Computed values

tantalum tungsten nitride (Ta₃W₂N₅) (Amm2), neutral tantalum antisite on the tungsten site (site 1 of 2), 50-atom cell, from the pure elements
functional: r2SCAN
formation energy: -2.39 eV